Computed values

Formula	Symmetry	System	Theory	Result
Ga$_6$Zr	Fm$\bar{3}$m, cubic	-	r2SCAN	bulk modulus B$_0$ 77 GPa
TaLaSr$_2$O$_6$	R$\bar{3}$, rhombohedral	-	r2SCAN	Voigt–Reuss–Hill shear modulus 47.18 GPa; E$_{VRH}$ 126.3 GPa; elastic tensor component C$_{11}$ 233.1 GPa; elastic tensor component C$_{12}$ 114.2 GPa; elastic tensor component C$_{13}$ 76.45 GPa
Sc$_2$Ca$_2$O$_5$	Pbam, orthorhombic	at 6 GPa	r2SCAN	calculated bandgap 3.86 eV
GaAl4As2Sb3	I-4m2	-1.5% biaxial strain in the (001) plane, other dimensions held	HSE06	mean distance to the closest neighbouring atom 2.548 angstrom; shortest As–neighbor distance in the first coordination shell 2.478 angstrom; longest As bond length in the first coordination shell 2.487 angstrom